Calculated properties

1. gaseous AlMe2(OEt), name: ethoxodimethylaluminium: ωB97M-V//ωB97X-D3(BJ) C(2p) character of the hole left by vertical ionisation 56 %, O(2p) character of the hole left by vertical ionisation 26 %, H(1s) character of the hole left by vertical ionisation 8 %, RMS radius of the orbital vacated by vertical ionization 2.1 Å
2. gaseous Cu(acac)(N2), name: (acetylacetonato)(dinitrogen)copper: ωB97M-V//ωB97X-D3(BJ) C(2p) character of the hole left by vertical ionisation 57 %, O(2p) character of the hole left by vertical ionisation 35 %, RMS radius of the orbital vacated by vertical ionization 1.8 Å